Compound, Symmetry, System, Method, Result
RhTeBr, P3m1, -, r2SCAN+D3(BJ), formation energy -0.63 eV/atom
Cu3Ni, Pmmn, "(001) slab, 4.3 Å slab", r2SCAN+rVV10, work function 4.88 eV
Hf2VS6, P-31m, -, rVV10, density of states within about 0.4 eV of the Fermi level 0.431 states/eV per atom; spin polarisation near the Fermi level 85.74 %; largest spin moment on one atom 1.075 μB
YRhTe, F-43m, -, mBEEF, volume 22.5 Å³/atom
CsOsF6, R-3m, -, DFT (r2SCAN), lattice constant a 7.994 Å; lattice constant c 7.973 Å; density 4.936 g/cm³; mean distance to the nearest neighbour 2.049 Å; mean distance from Cs to its 12 nearest neighbours 3.169 Å
ordered K0.6Na0.4I, Immm, "(010) slab, 10.3 Å slab", DFT (r2SCAN), calculated band gap 4.58 eV
HfPb5O8, P-4b2, far pair, DD-RSH-CAM+SOC, calculated widest gap near the Fermi level 3.361 eV; calculated gap between filled and empty levels 3.361 eV
Sr2Zn4GeSi3, P-4m2, -, DFT (PBEsol), density of states within about 0.4 eV of the Fermi level 0.215 states/eV per atom
Al3CuMg3Ge2, P31m, "neutral germanium on the magnesium site, 27-atom host supercell, chemical potentials taken from the elemental phases", PET-MAD-S 1.6 (machine-learned potential), formation energy 1.23 eV
PdLa4SeSO, P-1, -, MACE-MPA-0 (machine-learned potential), transverse speed of sound in a polycrystal 2.043 km/s; elastic Debye temperature 234.2 K
ZnLa2Si, P21/m, "(010) slab, 6.2 Å slab", MACE-MPA-0 (machine-learned potential), surface energy 0.85 J/m2
CuKCl2, -, "slab model of the (11-20) surface, thickness ≈ 10 Å, indices referred to the ordered cell, Cs substituted for the outermost K", hybrid DFT (HSE06), calculated band gap 4.68 eV